First-principles data

c-Si, arsenic–vacancy defect pair (As_Si–Va_Si), charge 0, spin 1/2, about Cs symmetry, nucleus: Si with 4 Si at 2.36 Å, 5.91 Å from the atom with the most spin; HSE06 (remark: the isotropic part lacks core polarization); isotropic part of the ²⁹Si hyperfine tensor -11.6 MHz; axial component b of the ²⁹Si hyperfine tensor (A∥ = a + 2b) -1.92 MHz